DFT results

r2SCAN gives tetragonal MgScS2I (I-4m2, #119) (+1.5% (001) biaxial strain) a lattice constant a of 4.333 Å, a lattice constant c of 14.51 Å, a density of 3.173 g/cm³, a mean distance to the nearest neighbour of 2.564 Å, a shortest distance from S to its first shell of neighbours of 2.426 Å and a longest distance from S to its first shell of neighbours of 2.477 Å.
PBEsol predicts that monoclinic YGaO3 (C2/m, #12) has a density of 5.125 g/cm³, a mean distance to the nearest neighbour of 1.918 Å, a lattice constant a of 13.25 Å, a lattice constant b of 3.355 Å, a lattice constant c of 6.110 Å and a β of the conventional cell of 99.59 °.
PET-OMAD-S (machine-learned potential) gives hexagonal ZrNiCu (P-62m, #189) (ε_[1-100] = -1.5%, uniaxial) a volume of 14.4 Å³/atom.
MACE-MPA-0 (machine-learned potential) gives trigonal CoCuAl (P3m1, #156) (remark: without LO-TO splitting) a highest zone-center phonon frequency of 283 cm-1.
PBE gives monoclinic Sc5InN6 (P2/m, #10) a lowest optical phonon at the zone centre (negative if imaginary) of 119.9 cm⁻¹.
AM05 predicts that cubic AgZr2 (Fd-3m, #227) (remark: doubtful: it includes the strain energy of another functional's geometry) has a formation energy of 0.04 eV/atom.
PBE predicts that rhombohedral Pb4SSe2Te (R3m, #160) (biaxially strained by +1% in the (0001) plane, cell otherwise fixed) (remark: doubtful) has a hole mass (harmonic mean over directions) of 0.150 m_e.
PBE gives orthorhombic Sn4Ge3Si3 (Imm2, #44) (ε_[001] = -0.75%, uniaxial) a volume of 27.4 Å³/atom.
r2SCAN+rVV10 predicts that ScPb2TaO6 (Amm2) has a volume of 13.6 Å³/atom.
PBE gives a sheet of WMoS4 an electron affinity of 4.10 eV.
HSE06@PBE predicts that GaAlSe3 (Cm) has a calculated band gap of 1.35 eV.
PBE gives cubic Li6CdCl8 (Fm-3m, #225) (remark: doubtful) a hole mass (harmonic mean over directions) of 1.510 m_e.